DFT results

LDA gives Ta_Nb in hexagonal NbMo3Se8 (P-6m2) (1/4 substitution) a density of states within about 0.4 eV of the Fermi level of 0.217 states/eV per atom.
HSEsol gives monoclinic YInScAlN4(010) (Cm) (slab thickness = 8.8 Å) an ionization potential of 4.82 eV.
PBE gives the (11-20) face of hexagonal iron monoantimonide (FeSb) (P63/mmc) (slab thickness = 4.0 Å) a net moment of 0.95 μB per atom.
PBEsol gives rhombohedral ScLaBiFeO6 (R3) (remark: not the ground state) an energy of formation of -2.39 eV per atom.
r2SCAN+rVV10 predicts that a neutral vanadium-on-tungsten antisite in orthorhombic VWGe2Si2 (Amm2) (vs. pure elements, 36 atoms/cell) (remark: doubtful: it includes the strain energy of another functional's geometry) has a defect formation energy of -0.37 eV.
r²SCAN predicts that v_O^{0} in cubic perovskite potassium metatantalate (calculated in a cell of 35 atoms) (remark: doubtful: the moment doesn't fit the electron count, so bands are partly filled on this k-mesh) has a net spin moment of the cell of 1.331 μB and a largest spin moment on one atom of 0.137 μB.
PBE predicts that Zr2TaC3 (I4/mmm) (remark: doubtful: it includes the strain energy of another functional's geometry) has an energy of formation of -0.86 eV per atom.
r²SCAN gives rhombohedral Cd2PI (R3m) (remark: doubtful: it includes the strain energy of another functional's geometry) an energy of formation of -0.37 eV per atom.
RPBE predicts that In_Bi in tetragonal Li2MgBi (P4/mmm) (1/8 substitution) (remark: doubtful) has a density of states within about 0.4 eV of the Fermi level of 0.307 states/eV per atom.
HSE03 gives the (100) surface of La4N2S3 (Pnnm) (13.6 Å film) an ionization potential of 3.25 eV.
PET-OMat-S (machine-learned potential) gives Li_i^{0} in tetragonal NiSi3P4 (I-42m) (vs. pure elements, 32 atoms/cell) a defect formation energy of 0.34 eV.
PBEsol gives tetragonal RuNiGe2(110) (P4/mmm) (slab thickness = 4.3 Å) a mean distance to the nearest neighbour of 2.497 Å, a distance between the film's outermost nuclei of 2.299 Å and a shortest distance between two atoms of 2.473 Å.
PBE predicts that the (111) face of cubic wolfram (W) (Im-3m) (slab thickness = 7.4 Å) has a density of states within about 0.2 eV of the Fermi level of 0.908 states/eV per atom.
MACE-MPA-0 (machine-learned potential) gives monoclinic Fe4Co (C2/m) a volume of 11.8 Å³ per atom.
PBE gives v_Li^{0} (10-fold site) in monoclinic Li2ZnSi3 (Cm) (calculated in a cell of 24 atoms) a density of states within about 0.4 eV of the Fermi level of 0.164 states/eV per atom.
MACE-MPA-0 (machine-learned potential) gives the (110) surface of beta-Sn (I41/amd) (16.5 Å film) a surface energy of 0.46 J/m². In the lab, Sn (I41/amd) shows a mean surface energy of 0.685 J/m² (at the melting point).
PBEsol predicts that tetragonal B2SbP (P-4m2) has a volume of 14.5 Å³ per atom.
optB88-vdW predicts that trigonal In5GaN6(10-10) (P31m) (slab thickness = 10.4 Å) has an ionization potential of 5.51 eV.
PBE predicts that tetragonal GeSc2Te2S2 (I-4m2) (remark: doubtful: it includes the strain energy of another functional's geometry) has an energy of formation of -0.93 eV per atom.
r2SCAN+rVV10 predicts that Ga_Ti (site 3 of 3) in tetragonal Ba2SrTi3O9 (P4mm) (1/6 substitution) (remark: doubtful: the moment doesn't fit the electron count, so bands are partly filled on this k-mesh) has a net spin moment of the cell of 0.878 μB and a largest spin moment on one atom of 0.092 μB.
PBEsol predicts that the (11-20) face of hexagonal tantalum monophosphide (TaP) (P-6m2) (slab thickness = 11.6 Å) has a surface energy of 2.98 J/m².
PET-MAD-S 1.6 (machine-learned potential) gives cubic ReSTe(001) (F-43m) (slab thickness = 5.0 Å) a surface energy of 0.64 J/m².
PET-MAD-S 1.6 (machine-learned potential) gives tetragonal scheelite bismuth vanadium tetraoxide(001) (slab thickness = 11.6 Å) a surface energy of 0.42 J/m².
PBE+D3(BJ) predicts that monoclinic HfSnCl8 (P2) has a shear modulus (Hill average) of 6.40 GPa, a Young's modulus (Hill average) of 16.18 GPa, a highest zone-centre vibration of the computed cell of 378.3 cm⁻¹ and an energy of mixing from HfCl4 and SnCl4 in the P2/c structure of 2.663 meV/atom.